monoclinic InNbP₂O₈ (space group C2/m, monoclinic), at 3 GPa; r²SCAN; median energy of optical transitions 6.254 eV
chalcopyrite MgSiAs₂; GGA-PBEsol; median energy of optical transitions 3.859 eV
Cd5MgSSe5 (space group P3m1); r²SCAN; median energy of optical transitions 5.516 eV
NiAs-type BaO (space group P6₃/mmc, hexagonal); LDA; median energy of optical transitions 7.143 eV
Rb2SnH5F (space group I4mm); r²SCAN; median energy of optical transitions 8.066 eV
orthorhombic K₂MgIBr₃ (space group Immm, orthorhombic), at 1.5 GPa; GGA-PBEsol; median energy of optical transitions 7.763 eV
Sn2SeTe (space group Cm), on the lattice of Pb2SeTe; HSE06+BSE; median energy of optical transitions 2.535 eV
tetragonal Ba₂SH₂ (space group I4/mmm, tetragonal), on the lattice of Ra2SH2; r²SCAN; median energy of optical transitions 6.053 eV
trigonal InGa₄AlN₆ (space group P3, trigonal), -1.5% uniaxial strain along [0001]; GGA-PBEsol; median energy of optical transitions 7.183 eV; E_strain 2.615 meV atom⁻¹; stress along the uniaxial loading direction (positive for tension) -4.572 GPa
monoclinic KCN (space group Cc, monoclinic), at 0.5 GPa; HSE06+BSE; median energy of optical transitions 9.559 eV
LiNbO3-type ZnGeO₃ (space group R3c, rhombohedral); GGA-PBEsol; median energy of optical transitions 8.865 eV
monoclinic Cu₂SO₃ (space group P2₁/c, monoclinic), -1.6% biaxial strain in the (010) plane; GGA-PBEsol; median energy of optical transitions 5.263 eV; E_strain 2.578 meV atom⁻¹; mean in-plane stress σ_∥ (positive = tensile) -2.029 GPa
trigonal MgAl₂SnO₆ (space group P-3m1, trigonal); SCAN+rVV10; median energy of optical transitions 10.35 eV
orthorhombic Ca₃CdS₄ (space group Pmmm, orthorhombic); GGA-PBEsol; median energy of optical transitions 5.611 eV
rhombohedral PbSrAsBr (space group R3m, rhombohedral), on the lattice of PbSrPBr; r2SCAN+rVV10; median energy of optical transitions 4.345 eV
orthorhombic SiS₂; WC; median energy of optical transitions 7.226 eV
monoclinic OsO₄ (space group C2/c, monoclinic), at 1.5 GPa; HSE06+D3; median energy of optical transitions 7.702 eV
TaVP2O10 (space group P4mm), at 4 GPa; r²SCAN; median energy of optical transitions 6.657 eV
cubic La₃Cu₃Sb₄ (space group I-43d, cubic), +1.5% biaxial strain in the (110) plane, other dimensions held; GGA-PBEsol; median energy of optical transitions 2.037 eV; E_strain 6.015 meV atom⁻¹; mean in-plane stress σ_∥ (positive = tensile) 2.718 GPa
CsKI2O6 (space group Pm); GGA-PBEsol; median energy of optical transitions 6.800 eV
monoclinic MgZnSiO₄ (space group Cm, monoclinic); r²SCAN; median energy of optical transitions 11.77 eV
monoclinic Mg₄ZnCdSe₆ (space group C2, monoclinic); HSE06+BSE; median energy of optical transitions 5.049 eV
orthorhombic HgBrI (space group Cmc2₁, orthorhombic), at 4 GPa; SG4; median energy of optical transitions 4.499 eV
trigonal InSiTe₃ (space group P-31m, trigonal); r2SCAN+D3(BJ); median energy of optical transitions 3.612 eV
cubic MgSe (space group I-43m, cubic); G0W0+BSE; median energy of optical transitions 6.766 eV
MgInH5 (space group Immm); HSE06+BSE; median energy of optical transitions 4.952 eV
Al6PAs5 (space group R3), on the lattice of Ga6PAs5; GGA-PBEsol; median energy of optical transitions 4.324 eV
orthorhombic GaSeCl (space group Pmmn, orthorhombic); rev-vdW-DF2; median energy of optical transitions 4.472 eV
8H-SiC, +1.8% shear strain between [11-20] and [1-100]; G0W0+BSE; median energy of optical transitions 7.440 eV
zinc-blende SiSn; r²SCAN; median energy of optical transitions 3.414 eV; E − E(P3m1) -8.00 meV atom⁻¹
BiCl3 (space group Pmmn); mBJ; median energy of optical transitions 6.359 eV
Pb2SnO4 (space group I4/mmm), at 3 GPa; TASK; median energy of optical transitions 7.283 eV